DFT results

Compound; Space group; Functional; Average volume per atom [Å^3/atom]
VWS3Se; P3m1; PBE+D3(BJ); 18
TiNbGe4; Amm2; PET-OMAD-S (machine-learned potential); 16